Computed values

Ga7N3Sb2As2 (P1, #1) by LAK → onset of strong absorption (10 per μm) 1.849 eV, reflectance at 589 nm 35.80 %, refractive index at 589 nm 3.859, extinction coefficient at 589 nm 0.658, refractive index at 193 nm 1.744, extinction coefficient at 193 nm 2.409
Cs3H2F (P-3m1, #164) by r2SCAN → onset of strong absorption (10 per μm) 3.566 eV, reflectance at 589 nm 7.060 %, refractive index at 589 nm 1.724, extinction coefficient at 589 nm 0.000, refractive index at 193 nm 1.700, extinction coefficient at 193 nm 0.439
Sr2Ca2Bi2Se (I4/mmm, #139), at p = 1 GPa by r2SCAN → onset of strong absorption (10 per μm) 1.639 eV, reflectance at 589 nm 36.58 %, refractive index at 589 nm 3.764, extinction coefficient at 589 nm 1.021, refractive index at 193 nm 0.959, extinction coefficient at 193 nm 1.525
Ruddlesden-Popper Ba2ZrO4 (I4/mmm), +1% uniaxial strain along [001] by HSEsol → onset of strong absorption (10 per μm) 5.549 eV, reflectance at 589 nm 11.26 %, refractive index at 589 nm 2.010, extinction coefficient at 589 nm 0.000, refractive index at 193 nm 2.749, extinction coefficient at 193 nm 0.744
Zn5SeTe4 (I-4, #82), at the lattice parameters of Zn5STe4 by HSE06 → onset of strong absorption (10 per μm) 3.418 eV, reflectance at 589 nm 22.78 %, refractive index at 589 nm 2.826, extinction coefficient at 589 nm 0.001, refractive index at 193 nm 1.828, extinction coefficient at 193 nm 2.285
In4Al2P3As3 (P3m1, #156) by r2SCAN → onset of strong absorption (10 per μm) 2.603 eV, reflectance at 589 nm 30.81 %, refractive index at 589 nm 3.485, extinction coefficient at 589 nm 0.174, refractive index at 193 nm 1.324, extinction coefficient at 193 nm 2.582
SrCuSF (P4/nmm), -3.6% uniaxial strain along [001], other dimensions held by HSE06 → onset of strong absorption (10 per μm) 3.846 eV, reflectance at 589 nm 14.43 %, refractive index at 589 nm 2.225, extinction coefficient at 589 nm 0.000, refractive index at 193 nm 2.300, extinction coefficient at 193 nm 1.139
AlFeO3 (R-3c, #167) by r2SCAN → onset of strong absorption (10 per μm) 2.322 eV, reflectance at 589 nm 21.52 %, refractive index at 589 nm 2.716, extinction coefficient at 589 nm 0.183, refractive index at 193 nm 1.695, extinction coefficient at 193 nm 0.942
GaB4N3P2 (R3m, #160) by HSE06 → onset of strong absorption (10 per μm) 4.839 eV, reflectance at 589 nm 19.73 %, refractive index at 589 nm 2.598, extinction coefficient at 589 nm 0.010, refractive index at 193 nm 3.400, extinction coefficient at 193 nm 0.997
CdZn7S7Se (P3m1, #156) by SCAN → onset of strong absorption (10 per μm) 3.536 eV, reflectance at 589 nm 19.31 %, refractive index at 589 nm 2.568, extinction coefficient at 589 nm 0.031, refractive index at 193 nm 2.834, extinction coefficient at 193 nm 2.107
Sc5Ga3N8 (C222) by r2SCAN → onset of strong absorption (10 per μm) 2.781 eV, reflectance at 589 nm 27.93 %, refractive index at 589 nm 3.242, extinction coefficient at 589 nm 0.013, refractive index at 193 nm 2.641, extinction coefficient at 193 nm 1.873
Ag2HfSeO6 (R3, #146) by r2SCAN → onset of strong absorption (10 per μm) 2.279 eV, reflectance at 589 nm 18.56 %, refractive index at 589 nm 2.464, extinction coefficient at 589 nm 0.321, refractive index at 193 nm 2.209, extinction coefficient at 193 nm 0.772
AuCl3 (P21/c) by revPBE0 → onset of strong absorption (10 per μm) 3.523 eV, reflectance at 589 nm 13.89 %, refractive index at 589 nm 2.188, extinction coefficient at 589 nm 0.000, refractive index at 193 nm 1.555, extinction coefficient at 193 nm 1.276
SrCaSb4O8 (Cm, #8) by SCAN+rVV10 → onset of strong absorption (10 per μm) 3.527 eV, reflectance at 589 nm 14.29 %, refractive index at 589 nm 2.215, extinction coefficient at 589 nm 0.000, refractive index at 193 nm 1.849, extinction coefficient at 193 nm 1.125
ScInC3N6 (Cm, #8), at the lattice parameters of YScC3N6 by r2SCAN → onset of strong absorption (10 per μm) 3.116 eV, reflectance at 589 nm 18.78 %, refractive index at 589 nm 2.530, extinction coefficient at 589 nm 0.006, refractive index at 193 nm 1.994, extinction coefficient at 193 nm 1.067
silver tetracyanoborate (P-43m, #215), (001) biaxial strain, ε = -1.6% by GAM → onset of strong absorption (10 per μm) 4.708 eV, reflectance at 589 nm 6.297 %, refractive index at 589 nm 1.670, extinction coefficient at 589 nm 0.000, refractive index at 193 nm 2.009, extinction coefficient at 193 nm 0.015
Cd3HgS4 (Amm2, #38), (010) biaxial strain, ε = -0.75% by DD-PBE0 → onset of strong absorption (10 per μm) 2.965 eV, reflectance at 589 nm 20.23 %, refractive index at 589 nm 2.575, extinction coefficient at 589 nm 0.362, refractive index at 193 nm 2.250, extinction coefficient at 193 nm 1.361
orthorhombic silicon disulfide, (010) biaxial strain, ε = -3% by rev-vdW-DF2 → onset of strong absorption (10 per μm) 3.828 eV, reflectance at 589 nm 17.19 %, refractive index at 589 nm 2.417, extinction coefficient at 589 nm 0.000, refractive index at 193 nm 2.828, extinction coefficient at 193 nm 1.635
TiZr2S5Se (Cm) by PBE0 → onset of strong absorption (10 per μm) 2.515 eV, reflectance at 589 nm 30.35 %, refractive index at 589 nm 3.454, extinction coefficient at 589 nm 0.021, refractive index at 193 nm 2.423, extinction coefficient at 193 nm 1.528
Rb2KCu3Sb2 (R-3m, #166) by r2SCAN → onset of strong absorption (10 per μm) 1.974 eV, reflectance at 589 nm 35.74 %, refractive index at 589 nm 3.769, extinction coefficient at 589 nm 0.846, refractive index at 193 nm 1.107, extinction coefficient at 193 nm 1.489
RbBrI6 (R-3m, #166) by HSE06 → onset of strong absorption (10 per μm) 2.313 eV, reflectance at 589 nm 27.52 %, refractive index at 193 nm 2.191, extinction coefficient at 193 nm 0.222
silica (P6322, #182), uniaxial strain ∥ [11-20]: -1.6% by DSH → onset of strong absorption (10 per μm) 12.63 eV, reflectance at 589 nm 2.297 %, refractive index at 589 nm 1.357, extinction coefficient at 589 nm 0.000, refractive index at 193 nm 1.395, extinction coefficient at 193 nm 0.000; vs lab value: unstrained SiO2 (quartz, P3121): refractive index 1.54 (rounded)
C5N4 (R3c) by HSE06+D3 → onset of strong absorption (10 per μm) 7.919 eV, reflectance at 589 nm 5.491 %, refractive index at 589 nm 1.612, extinction coefficient at 589 nm 0.000, refractive index at 193 nm 1.891, extinction coefficient at 193 nm 0.000
lead selenide (I-43m, #217) by TASK → onset of strong absorption (10 per μm) 3.554 eV, reflectance at 589 nm 11.96 %, refractive index at 589 nm 2.057, extinction coefficient at 589 nm 0.000, refractive index at 193 nm 1.404, extinction coefficient at 193 nm 2.338; vs lab value: PbSe (Fm-3m): refractive index 4.6 (at 3000 nm)
Al5P2As3 (I-4m2, #119), at p = 2 GPa by PBEsol → onset of strong absorption (10 per μm) 3.083 eV, reflectance at 589 nm 30.61 %, refractive index at 589 nm 3.477, extinction coefficient at 589 nm 0.002, refractive index at 193 nm 1.161, extinction coefficient at 193 nm 2.600
MnSe (P-3m1), +1% biaxial strain in the (0001) plane by rev-vdW-DF2 → onset of strong absorption (10 per μm) 1.394 eV, reflectance at 589 nm 33.23 %, refractive index at 589 nm 3.332, extinction coefficient at 589 nm 1.093, refractive index at 193 nm 1.692, extinction coefficient at 193 nm 1.499; vs lab value: unstrained MnSe (Fm-3m): refractive index 2.83 (extrapolated to infinite wavelength)
CN6O (Pnma, #62), at p = 4 GPa by r²SCANh → onset of strong absorption (10 per μm) 4.547 eV, reflectance at 589 nm 11.66 %, refractive index at 589 nm 2.037, extinction coefficient at 589 nm 0.000, refractive index at 193 nm 1.750, extinction coefficient at 193 nm 0.523
PbBiSe2F (P4/nmm, #129), at the lattice parameters of BaBiSe2F by MS2 → onset of strong absorption (10 per μm) 1.127 eV, reflectance at 589 nm 50.04 %, refractive index at 589 nm 2.969, extinction coefficient at 589 nm 2.832, refractive index at 193 nm 0.943, extinction coefficient at 193 nm 1.682
zircon scandium vanadate by N12-SX → onset of strong absorption (10 per μm) 5.061 eV, reflectance at 589 nm 13.98 %, refractive index at 589 nm 2.194, extinction coefficient at 589 nm 0.000, refractive index at 193 nm 2.427, extinction coefficient at 193 nm 1.074
LaBiIn2O6 (Pmn21, #31), (010) biaxial strain, ε = -0.5% by r2SCAN → onset of strong absorption (10 per μm) 3.862 eV, reflectance at 589 nm 16.23 %, refractive index at 589 nm 2.349, extinction coefficient at 589 nm 0.000, refractive index at 193 nm 2.286, extinction coefficient at 193 nm 1.399
CsCl-type strontium telluride (Pm-3m, #221), at p = 3 GPa by LDA → onset of strong absorption (10 per μm) 1.451 eV, reflectance at 589 nm 30.20 %, refractive index at 589 nm 3.214, extinction coefficient at 589 nm 0.812, refractive index at 193 nm 1.618, extinction coefficient at 193 nm 2.377; vs lab value: SrTe (Fm-3m) at ambient pressure: refractive index 2.408 (at 589 nm)
zinc silicon phosphide (Pna21, #33), uniaxial strain ∥ [100]: +0.75% by PBEsol → onset of strong absorption (10 per μm) 2.563 eV, reflectance at 589 nm 36.37 %, refractive index at 589 nm 4.037, extinction coefficient at 589 nm 0.071, refractive index at 193 nm 1.431, extinction coefficient at 193 nm 2.761; vs lab value: unstrained ZnSiP2 (I-42d): refractive index 3.06 (at 900 nm, in the basal plane, 300 K)